First-principles data

orthorhombic La$_2$S$_3$ in Fddd, no. 70 by HSE06 hybrid DFT -> calculated bandgap energy 3.10 eV; vs measured: La2S3 (phase not stated): band gap 2.8 eV
tetragonal WRh$_3$Al$_2$ in P4/mmm, no. 123 by PET-OMat-S (machine-learned potential) -> elastic constant C$_{44}$ 149.4 GPa, VRH Poisson's ratio 0.262, longitudinal sound velocity v$_l$ (polycrystalline) 6.030 km/s, polycrystalline transverse sound velocity 3.425 km/s, Debye temperature derived from elastic moduli 471.2 K